DFT results

Task: estimate the hybrid DFT (HSE06) result for a N–Al defect pair (N_Se–Al_Zn) in cubic zinc(II) selenide.
Answer: association energy (positive means attraction) for Fermi energy at the valence band edge 1.01 eV, association energy (positive means attraction) for Fermi energy at mid-gap 1.01 eV, association energy (positive means attraction) for Fermi energy at the conduction band edge 1.01 eV and association energy (positive means attraction) for neutral defects 3.43 eV

Task: estimate the r2SCAN with HSE06 band edges result for substitutional Ge on the P site in Mg3Si6P8 in P4_332 (site 8c at 0.35 0.35 0.35).
Answer: 300 K emission peak width (FWHM) for capture of a CBM electron by the 0 charge state 0.36 eV

Q: What does r2SCAN+U give for the (110) surface of cubic RbNiF3 in Pm-3m (ending in half a plane of F over RbNiF)?
A: The surface energy per unit area is 0.7 J/m².

Task: estimate the r2SCAN with HSE06 band edges result for substitutional La on the Ba site in Ba2VN3 in Cmce (site 8f at 0 0.14 0.58, in the growth that favours it most) (remark: further charges may be stable).
Answer: defect formation energy at mid-gap -1.19 eV